Q: What does SCAN+rVV10 give for Na substituting for Ca in Ca2MoO5 (C2) (1 in 8)?
A: The net μ_spin per cell is 1 Bohr magnetons and the highest spin moment of any atom is 0.521 Bohr magnetons.

Task: estimate the r2SCAN result for a neutral O interstitial in CuMn2InSe4 (I-42m) (32-atom cell).
Answer: net μ_spin per cell 0.000 Bohr magnetons and highest spin moment of any atom 4.259 Bohr magnetons

Task: estimate the r2SCAN+D3(BJ) result for a Mn_Si center in orthorhombic silicon diselenide (1 in 12).
Answer: net μ_spin per cell 3 Bohr magnetons and highest spin moment of any atom 3.282 Bohr magnetons

Q: What does PBEsol give for a V_Cl[0] center (site 1 of 2) in CsScTl2Cl6 (cesium scandium thallium chloride) (R3, rhombohedral) (30-atom cell)?
A: The net μ_spin per cell is 1 Bohr magnetons and the highest spin moment of any atom is 0.117 Bohr magnetons.

Task: estimate the SOGGA11 result for Zn substituting for Al in ScIn2AlN4 (P3m1) (1 in 4) (remark: doubtful: the moment doesn't fit the electron count, so bands are partly filled on this k-mesh).
Answer: net μ_spin per cell 0.747 Bohr magnetons and highest spin moment of any atom 0.134 Bohr magnetons

Q: What does N12 give for a Fe_Rh center in Zr-Rh-Pd-Ni compound ZrRhPdNi (Pmmm, orthorhombic) (1 in 8) (remark: doubtful)?
A: The net μ_spin per cell is 3.913 Bohr magnetons.

Task: estimate the HSEsol result for a Fe_Pt center in a sheet of platinum disulfide (8.33% Fe).
Answer: net μ_spin per cell 2 Bohr magnetons and highest spin moment of any atom 2.486 Bohr magnetons

Task: estimate the rVV10 result for a neutral Si interstitial in SnSi9 (I-4) (30-atom cell) (remark: doubtful).
Answer: net μ_spin per cell 0.002 Bohr magnetons